{"compound": "bare Ge(100) slab with p(2×2) dimer buckling", "system": "Cl atom (bonded to Ti; one of 3 alike) of intact adsorbed TiCl4, coverage 0.78 per nm²", "method": "r2SCAN ΔSCF on r2SCAN+rVV10 geometries", "remark": "not checked against measurements", "core-level Cl 2p3/2 binding-energy shift (relative to Cl bonded to Ti in gaseous TiCl4) [eV]": -2.98, "initial-state part of the Cl 2p3/2 shift (relative to Cl bonded to Ti in gaseous TiCl4) [eV]": -0.93, "final-state (screening) part of the Cl 2p3/2 shift (relative to Cl bonded to Ti in gaseous TiCl4) [eV]": -2.05}
{"compound": "amorphous oxide of Ga and Zn in the atomic ratio 2:1", "system": "O atom (bonded to 1 Ga and 2 Zn; 3.40 Å from the defect) at an O vacancy with one H 2.6 Å away (charge -1; as H on metal; the missing O was bonded to 3 Ga; the metals nearest to the vacant site are Ga at 1.4 Å, Ga at 1.6 Å, Ga at 2.2 Å, Ga at 3.4 Å and Zn at 3.4 Å)", "method": "HSE06 on r2SCAN geometries", "remark": "such values missed their lab check; a learned potential made the glass; metals trap two of the electrons", "quadrupole coupling C_Q of ¹⁷O [MHz]": -4.04}
{"compound": "(0001)-oriented beta-Si3N4 with surface concentrations of 6.0 NH2/nm2 and 6.0 NH/nm2", "system": "reaction Ga-N-H* + AlCl3 → Ga-N-AlCl2* + HCl (next cycle's ligand exchange; following N-H* + GaMe3 → N-GaMe2* + CH4 and then N-GaMe2* + NH3 → N-GaMe(NH2)* + CH4 and then N-GaMe(NH2)* + NH3 → N-Ga(NH2)2* + CH4; the grafted Ga is bonded to one N and one NH2 of the surface), 1.50 nm² cell", "method": "rev-vdW-DF2//r2SCAN+rVV10", "remark": "not checked against measurements", "adsorption energy before reaction (negative if bound) [eV]": -2.60, "reaction energy (from the separated reactants to the separated products, at the best site found) [eV]": -0.90}
{"compound": "InAlP2 (P-4m2) with 6.25% of the P sites occupied by Ge (1.4×10²¹ cm⁻³)", "system": "ordered alloy, periodic array of neutral dopants, at the undoped r2SCAN lattice, no spin-orbit coupling", "method": "r2SCAN", "remark": "not checked against measurements", "Fermi level below the valence band edge (undoped host with as many holes in jellium) [eV]": 0.293}
{"compound": "Si-terminated C49-TiSi2(021) surface with one Si atom of its top plane replaced by Ge", "system": "axes a < c < b", "method": "rev-vdW-DF2", "remark": "the real surface would probably be partly covered by its own adatoms", "height of Ge above the clean surface's top atoms [Å]": 0.12, "displacement of Ge from the lattice site [Å]": 0.12, "distance from Ge to the nearest Si [Å]": 2.43, "distance from Ge to the nearest Ti [Å]": 2.71, "Bader charge of Ge [e]": -0.58, "largest displacement of a host atom [Å]": 0.03}
{"compound": "rutile titanium dioxide", "space_group": "No. 136", "system": "Ir_Ti, net spin 2 μB at charge +1 and 1 μB at charge 0", "method": "r2SCAN", "remark": "depends on the cell's size; the host also self-traps holes; such barriers missed their lab check, and real ones can be far lower", "classical capture barrier from the configuration-coordinate curves (hole capture at charge 0) [eV]": 0.07, "Marcus capture barrier (hole capture at charge 0) [eV]": 0.08}
{"compound": "ZnMgO2", "space_group": "No. 26", "system": "Cl_i, an ordered alloy", "method": "HSE06", "remark": "a lower state may be missing; the host's gap may be too narrow; the guest may have taken a host atom's site; this method missed its lab check", "transition level above valence band (+1/-1) [eV]": 2.47, "transition level below conduction band (+1/-1) [eV]": 1.39}
{"compound": "a-SiO2 (4.1 OH/nm²)", "system": "loss peak (mostly the O-H stretch of OH bonded to Si; the lower in wavenumber of 2 such) in the infrared difference spectrum (after less before, reacting groups only, field normal to the surface, 20 cm-1 line width) of the step O-H* + SiMe3(OEt) → O-SiMe2(OEt)* + CH4, 1.5 nm² cell", "method": "r2SCAN+rVV10", "remark": "such values missed their lab check in r2SCAN+rVV10; one small patch, and a learned potential made the glass; the product may have lower forms", "harmonic wavenumber [cm-1]": 3833}
{"compound": "zinc-blende cadmium sulphide", "space_group": "No. 216", "system": "Rh_Cd", "method": "DD-RSH-CAM", "emission width at 300 K (electron capture at charge +1) [eV]": 0.41}
{"compound": "arsenic dangling bond with three Ga neighbours plus an added H atom, near the interface of a HfO2 on GaAs(110) stack", "system": "1.1 Å into the GaAs from interface 2, the lower (110) face of GaAs against HfO2", "method": "HSE06", "remark": "one site in one model; one charge is only metastable; a lower structure may be missing; the passivant doesn't stay bonded at the defect; the defect moves or rebonds away from this site; its depth differs with its charge; this method missed its lab check", "transition level above valence band of GaAs (0/-1) [eV]": 1.58}
{"compound": "amorphous oxide with a metal composition of In:Ga:Zn = 1:4:1", "system": "Ga atom (bonded to 5 O; 3.32 Å from the defect) at an O vacancy (charge +2; the missing O was bonded to 1 In, 2 Ga and 1 Zn; nearest metals In at 2.4 Å, Ga at 2.5 Å, Zn at 2.7 Å, Ga at 2.8 Å and Zn at 3.2 Å)", "method": "r2SCAN", "remark": "such values missed their lab check; a learned potential made the glass; includes a lasting rearrangement of the glass", "quadrupole coupling C_Q of ⁷¹Ga [MHz]": -13.1, "field-gradient asymmetry η": 0.88}
{"compound": "gas-phase abstraction Pt(CH3)2(cod) + NH2 → Pt(CH2)(CH3)(cod) + NH3", "system": "cod: 1,5-cyclooctadiene", "method": "transition-state theory with Eckart tunneling on ωB97M-V//ωB97X-D3(BJ)", "remark": "not checked against measurements", "log10 of the rate constant in cm³ molecule⁻¹ s⁻¹ (100 °C, high-pressure limit)": -15.7, "log10 of the rate constant in cm³ molecule⁻¹ s⁻¹ (200 °C, high-pressure limit)": -15.3, "log10 of the rate constant in cm³ molecule⁻¹ s⁻¹ (300 °C, high-pressure limit)": -14.9, "log10 of the rate constant in cm³ molecule⁻¹ s⁻¹ (400 °C, high-pressure limit)": -14.7}
{"compound": "baddeleyite (zirconium dioxide)", "system": "Hf_Zr–Ti_Zr, charge -2, spin 1, about C1 symmetry", "method": "PBEsol on HSE06 geometries", "net spin on all the Hf atoms [electrons]": 0.02, "net spin on all the O atoms [electrons]": 0.33, "net spin on all the Ti atoms [electrons]": 1.30, "net spin on all the Zr atoms [electrons]": 0.35}
{"compound": "[TeF(OH)3(H2O)] = [TeOF(OH)2]⁻ + H2O + H⁺ in water", "method": "r2SCAN-D4/SMD//B3LYP-D4 with no outer waters and a literature proton hydration energy", "remark": "the same calculation in ωB97M-V/SMD missed its lab check; the method's mean absolute error on like measurements is 4.0 log units", "pKa at 25 °C": 6.5}
{"compound": "amorphous oxide of In and Zn in the atomic ratio 1:2", "system": "O atom (bonded to 3 In and 1 Zn; to 3 In without the defect; 2.61 Å from the defect) at interstitial H (charge -1; as a hydroxyl; nearest metals Zn at 2.4 Å, Zn at 2.5 Å, In at 2.9 Å, Zn at 3.0 Å and In at 3.1 Å)", "method": "r2SCAN", "remark": "not checked against measurements; a learned potential made the glass; it may ionize in a larger cell; metals trap two of the electrons, and in HSE06 such forms are almost never as stable as charge +1; includes a lasting rearrangement of the glass; without the cell's charged background, about 0.2 eV higher per unit of positive charge; with the core hole its sign may differ", "initial-state O 1s binding-energy shift (relative to its element's mean in the defect-free film) [eV]": -0.40, "initial-state O 1s binding-energy shift (relative to the same atom without the defect) [eV]": 0.08}
{"compound": "HfZrO4 (HZO)", "space_group": "No. 7", "system": "Rh_Hf, net spin 0 μB at charge -1 and 1 μB at charge -2", "method": "HSE06", "mass-weighted displacement ΔQ between the charge states (-1/-2) [amu^½ Å]": 3.07, "largest displacement of an atom between the charge states (-1/-2) [Å]": 0.36}
{"compound": "β-gallium(III) oxide", "system": "Cl_O–Li_Ga, charge 0, spin 1/2, on the Ga site with 4 O at a mean 1.84 Å and the O site with 3 Ga at a mean 1.91 Å, about C1 symmetry, nucleus: Ga with 4 O at 1.83 to 1.86 Å, 3.28 Å from the atom with the most spin", "method": "r2SCAN on HSE06 geometries", "remark": "the sign means little, as η is near 1", "quadrupole coupling eQVzz/h of ⁶⁹Ga [MHz]": 17.7}
{"compound": "a Ga dangling bond (backed by three N) near the interface of SiO2 on the polar faces of GaN", "system": "0.7 Å into the GaN from interface 1, the Ga face, (0001), of GaN against SiO2, total charge 0, reaction: Ga-H + HF → Ga-F + H2", "method": "r2SCAN", "remark": "one path at one site in one model; an end point may not be fully relaxed; not checked against measurements", "reaction energy from separated reactants to separated products [eV]": -0.80}
{"compound": "association complex formed by ZrH2Cl2 and AlH3 in the gas phase before they exchange ligands to yield ZrH3Cl and AlH2Cl", "system": "singlet", "method": "ωB97X-D3(BJ)", "Al-Cl distance (bond that the reaction forms) [Å]": 4.25, "Al-Cl Mayer bond order (bond that the reaction forms)": 0.00}
{"compound": "wurtzite GaN", "space_group": "P63mc", "system": "Mn on Ga's site next to Si on Ga's site, charge +1, spin 2, about Cs symmetry, nucleus: Si with 4 N at 1.75 to 1.79 Å, part of the defect, 3.2 Å from the atom with the most spin", "method": "r2SCAN on HSE06 geometries", "remark": "the isotropic part lacks core polarization", "isotropic ²⁹Si hyperfine coupling a [MHz]": -3.37, "axial ²⁹Si hyperfine coupling b (A∥ = a + 2b) [MHz]": -0.44}
{"compound": "clean Ir(111)", "system": "band of the bend of CH bonded to two C and Pt (the 4th highest in wavenumber of 4 such; one mode per cell) at the reacting site after the step Pt(MeCp)Me3 → C9H15Pt* + H* (Pt(MeCp)Me3 dissociates at a C-H bond of the ring's methyl), 1.0 nm² cell", "method": "rev-vdW-DF2", "remark": "not checked against measurements; the product may have lower forms", "infrared intensity (per cell, field normal to the surface) [km/mol]": 3.0}
{"compound": "reaction SiH2Cl2* → SiHCl2* + H* on Si-terminated PtSi(011) (axes b < a < c) precovered with 3.8 CH2CHCH2 per nm²", "system": "1.58 nm² cell", "method": "rev-vdW-DF2", "remark": "not checked against measurements", "reaction energy (each species adsorbed separately) [eV]": -0.57}
{"compound": "MgO (magnesium oxide)", "space_group": "No. 225", "system": "N_O, charge +4, Cs symmetry, local vibrational mode: the 2nd highest of 4, an asymmetric O-N-O stretch", "method": "r2SCAN", "share of the mode's kinetic energy (on the defect's N)": 0.50, "share of the mode's kinetic energy (on an O 1.39 Å from the defect's N, the higher in share of 2 such)": 0.18, "share of the mode's kinetic energy (on an O 1.39 Å from the defect's N, the lower in share of 2 such)": 0.18, "angle of the motion from a ⟨110⟩ direction (for the defect's N) [degrees]": 0}
{"compound": "subsurface interstitial Cl beneath the Mo/Si-terminated tetragonal MoSi2(110) surface", "system": "1.9 Cl atoms/nm², most stable site 2.15 to 4.3 Å deep", "method": "RPBE on rescaled rev-vdW-DF2 geometries", "remark": "the same calculation in rev-vdW-DF2 missed its lab check on pure metals; metastable, as a structure with a displaced host atom lies over 1 eV lower", "absorption energy (Cl taken from gaseous HCl minus ½ H2, negative if exothermic) [eV]": 8.50, "energy relative to Cl on the surface [eV]": 9.51}
{"compound": "β-Mo2N(001) surface reaction Mo(NH2)Br3(ad) + H(ad) → Mo(NH2)Br2(ad) + HBr(ad) (Mo/N termination)", "method": "r2SCAN+rVV10//rev-vdW-DF2", "remark": "the same calculation in rev-vdW-DF2 missed its lab check; may include the slab's own magnetism; the path's real top is probably higher; only an estimate, as no saddle converged", "activation barrier from the separately adsorbed reactants [eV]": 2.80}
{"compound": "amorphous oxide with a metal composition of In:Ga:Zn = 5:1:3", "system": "Ga atom (neighbours O at 1.89, 1.91, 1.98 and 2.11 Å; H at 1.61 Å; nearest metal In at 2.99 Å; 1.61 Å from the defect) at an O vacancy with one H 3.8 Å away (charge -1; as H on metal; the missing O was bonded to 1 Ga and 2 Zn; the metals nearest to the vacant site are In at 1.6 Å, In at 1.8 Å, Zn at 1.9 Å, Zn at 3.5 Å and In at 3.6 Å)", "method": "r2SCAN", "remark": "not checked against measurements; a learned potential made the glass; it may ionize in a larger cell; metals trap two of the electrons, and in HSE06 such forms are almost never as stable as charge +1; without the cell's charged background, about 0.2 eV higher per unit of positive charge; with the core hole its sign may differ", "initial-state Ga 1s binding-energy shift (relative to its element's mean in the defect-free film) [eV]": 0.59, "initial-state Ga 1s binding-energy shift (relative to the same atom without the defect) [eV]": 0.36}
{"compound": "monoclinic (P21/c) Hf0.5Zr0.5O2 with Y on 12.5% of the cation sites and compensating vacancies on 3.12% of the O sites", "system": "clamped to the polar phase's (001) plane at 0% biaxial strain, in its own lowest orientation, one quasi-random Hf14Zr14Y4O62 cell", "method": "r2SCAN+rVV10", "mean bond length of O [Å]": 2.137}
{"compound": "amorphous oxide with a metal composition of In:Ga:Zn = 1:3:2", "system": "Zn atom (bonded to 4 O; 3.07 Å from the defect) at an O vacancy (charge +2; the missing O was bonded to 1 In, 2 Ga and 1 Zn; nearest metals In at 2.1 Å, Zn at 2.3 Å, Ga at 2.4 Å, Ga at 2.4 Å and In at 2.8 Å)", "method": "LAK on r2SCAN geometries", "remark": "such values missed their lab check; a learned potential made the glass", "quadrupole coupling C_Q of ⁶⁷Zn [MHz]": 19.5}
{"compound": "reaction vtms* → Si(CH3)3* + CH2CH* on Al/Cu-terminated θ-CuAl2(101)", "system": "vtms: vinyltrimethylsilane, SiC5H12", "method": "r2SCAN+rVV10//rev-vdW-DF2", "remark": "not checked against measurements", "reaction energy (each species adsorbed separately) [eV]": -0.11}
{"compound": "clean m-HfO2(-111)", "system": "C atom (bonded to 3 H and Al, and to Hf of the surface) of intact adsorbed AlMe3, coverage 0.76 per nm²", "method": "HSE06 ΔSCF on r2SCAN+rVV10 geometries", "remark": "its lab check passed, but had no case like this", "core-level C 1s binding energy (from the vacuum level of the adsorbate-free surface, calibrated to one measured line) [eV]": 288.66}
{"compound": "bare Ti(0001)", "system": "ordered monolayer of the phosphonic acid C4H11O3P (R-PO(OH)2 → RPO3H* + ½ H2, R = butyl), 4.49 molecules per nm², 1 per cell", "method": "rev-vdW-DF2", "remark": "this kind of calculation missed its lab check; r2SCAN+rVV10's magnetism here may be an artefact; without spin, though the layer may be magnetic", "monolayer thickness (from the uncoated surface's top atom to the molecules', not counting H) [Å]": 7.6}
{"compound": "amorphous oxide of In and Zn in the atomic ratio 2:1", "system": "O atom (bonded to 4 In; 3.26 Å from the defect) at an O vacancy with one H 4.4 Å away (charge -1; as H on metal; the missing O was bonded to 2 In and 2 Zn; the metals nearest to the vacant site are In at 1.8 Å, In at 2.0 Å, Zn at 2.2 Å, Zn at 3.2 Å and In at 3.5 Å)", "method": "HSE06 on r2SCAN geometries", "remark": "such values missed their lab check; a learned potential made the glass; the structure isn't a minimum in HSE06; it may ionize in a larger cell; metals trap two of the electrons, and in HSE06 such forms are almost never as stable as charge +1", "quadrupole coupling C_Q of ¹⁷O [MHz]": -2.40}